Computed values

ScTe in P4/nmm
functional: a calculation of the electrons' pair interaction (RPA screening on LDA's bands)
Fermi-surface-averaged screened Coulomb interaction μ: 0.29

CaYIr4 in F-43m
functional: a calculation of the electrons' pair interaction (RPA screening on LDA's bands)
Fermi-surface-averaged screened Coulomb interaction μ: 0.49